## amorphous oxide with a metal composition of In:Ga:Zn = 1:1:4, metal with a share of the trapped electrons at interstitial H (charge -1; with two electrons trapped on metals)
r²SCAN ΔSCF results
remark: not checked against measurements; a learned potential made the glass; most sites may ionize in a larger cell; most sites include a lasting rearrangement of the glass; most sites are probably less stable than at charge +1
1-standard-deviation spread of the Zn 2p XPS chemical shift over the 15 sites at which that atom is zinc: 0.24 eV

## amorphous In-Ga-Zn oxide (In:Ga:Zn = 4:2:3), nearest metal to an H on metal at interstitial H (charge -1)
LAK ΔSCF on r²SCAN geometries results
remark: not checked against measurements; a learned potential made the glass; some sites include a lasting rearrangement of the glass; most sites probably have a lower form
1-standard-deviation spread of the Zn 2p XPS chemical shift over the 8 sites at which that atom is zinc: 0.18 eV